Computed values

PZT 50/50 (P4/mmm) by SevenNet-l3i5 (machine-learned potential) => bulk modulus B0 163 GPa; vs expt.: PbZr0.5Ti0.5O3 (alloy): bulk modulus = 76 GPa (ceramic, sample possibly porous)